Computed values

We ran DFT-r2SCAN on MgY2Zn2Cd2 (C2/m) and found that its average distance between Zn and its 5 nearest neighbours is 2.702 Å and its average distance between Cd and its 5 nearest neighbours is 2.879 Å.